Computed values

HSE06 ΔSCF on r2SCAN+rVV10 geometries gives a C atom (in C9H22N3, which has no bond to the surface; bonded to H, N and 2 C; one of 2 alike) of reacted N,N'-diisopropyl-N'',N''-dimethylguanidine (turned into C9H22N3 (with H from the slab, with no bond to the surface)) on α-cristobalite SiO2(101) with 4.9 single silanols per nm² (coverage 0.61 per nm²) (remark: its lab check passed, but had no case like this; other products may be lower) a C 1s binding energy (referenced to the vacuum level of the adsorbate-free surface, calibrated to one measured line) of 292.23 eV.